PdNiSb [F-43m] (on the lattice of AuNiSb) was studied in PBEsol+DMFT, where its largest lasting moment of a d shell in the paramagnet equals 0.112 μB, its largest instantaneous moment of a d shell equals 0.987 μB and its mass enhancement of the quasiparticles equals 1.347.
Within PBEsol+DMFT, RbNiSe₂ [I-4m2, tetragonal] is found to have a largest lasting moment of a d shell in the paramagnet of 0.119 μB, a largest instantaneous moment of a d shell of 1.097 μB and a mass enhancement of the quasiparticles of 1.183.
Within PBEsol+DMFT, Ti₂CN [Pnnm, orthorhombic] is found to have a largest lasting moment of a d shell in the paramagnet of 0.080 μB, a largest instantaneous moment of a d shell of 1.492 μB and a mass enhancement of the quasiparticles of 1.094.
ZrRhNiCu [Pmmm] (+4.5% uniaxial strain along [001], other dimensions held) was studied in PBEsol+DMFT, where its largest lasting moment of a d shell in the paramagnet equals 0.025 μB, its largest instantaneous moment of a d shell equals 1.183 μB and its mass enhancement of the quasiparticles equals 1.067.